Calculated properties

Crystal  Case  Functional  Remark  CBM depth below vacuum [eV]
HfS2  nanosheet, under an in-plane biaxial strain of +0.75%  MS2  -  5.09
HfSnS4  sheet  DFT-PBEsol  -  6.26
Pt3S3Te2Se  sheet  DFT-PBE  doubtful  3.87
WTiMoS6  sheet, +1% uniaxial strain in its plane, at right angles to a shortest lattice vector  PW91  -  5.92
Sb4Se3Te3  sheet, +2.25% uniaxial strain along a shortest lattice vector  LAK  -  4.55
BiSbSe3  nanosheet  DFT-PBEsol  -  5.16
NiV2O6  nanosheet, under an in-plane biaxial strain of +0.5%  DFT-PBEsol  -  5.35
Al2SeS  sheet, on the lattice of Ga2SeS  DFT-r2SCAN  -  3.88
Sn3PbS2Se2  nanosheet, under an in-plane biaxial strain of -0.75%  PBE0@PBE  doubtful  2.74
GeSb2Te4  nanosheet  HSE06@PBE  doubtful  4.03
MgI2  sheet  DFT-PBEsol  -  2.76
Pb4S3Se  sheet  DFT (LDA)  doubtful  3.66
GaS  nanosheet  PBE+D3(BJ)  -  3.81
CdO  sheet  DFT-HSE06  -  3.93
Al6Se5S  nanosheet, under an in-plane biaxial strain of +1%  HSEsol  -  3.79
PbBr2  nanosheet, under an in-plane biaxial strain of +1.2%  MS2  -  4.16
SnZrF6  nanosheet, under an in-plane biaxial strain of +1%  HSE06@PBE  -  1.30
HfS3  nanosheet  DFT-PBEsol  -  4.91
BiSbS3  nanosheet, at the lattice parameters of BiSbSe3  rSCAN  doubtful  5.79
MoSeTe  nanosheet  DFT-r2SCAN  doubtful  4.76
GaGe2SbS5  sheet  DFT-PBE  doubtful  4.48
MoTe2  nanosheet  DFT-PBE  -  3.80
Ga2SeS  nanosheet  DFT-r2SCAN  doubtful  3.74
TlGaSSe  sheet  PBE+SOC  doubtful  5.19
BiSbTe3  nanosheet, under an in-plane biaxial strain of +3.2%  DFT (LDA)  -  5.02
ZrSnS4  nanosheet  DFT-PBE  -  6.29
CdBr2  sheet, on the lattice of CdCl2  DFT-PBEsol  -  3.63
MgHgCl4  nanosheet  MS2  -  4.47
CoNbS4  nanosheet, ε = +1.5% along the shortest lattice translation, zero transverse strain  DFT-HSE06  doubtful: the step to a band edge, which was taken from another method's bands, may not hold here  4.99
ScTeCl  nanosheet, uniaxial ε = -2% along the shortest lattice translation  DFT-r2SCAN  -  4.93
PtSe2  nanosheet, under an in-plane biaxial strain of +4.8%  DFT-PBE  -  4.60
SnSSe  sheet  DFT-PBEsol  doubtful  5.45